DFT results

With r²SCAN, we obtain for IrOsZr₂Sb₂ in P4̄m2 a volume of 21.2 Å³ per atom.
Calculations on Cu₂Ba₂Te in R3̄m with r²SCAN yield a bulk modulus of 35 GPa.
With r²SCAN+rVV10, we obtain for ordered YbTe₀.₈S₀.₂ in R3̄m a density of 8.29 g/cm³, an energy above competing phases of 37 meV/atom and a cohesive energy of 4.37 eV/atom.
Calculations on Zn₅MgK₂O₇ in Pmn2₁ with HSE06 yield a magnetic moment of 0.00 μB per atom.